Task: estimate the vdW-DF-cx result for CdZnSn2Sb4 (space group I-4, #82).
Answer: net spin moment 0.0 μB/atom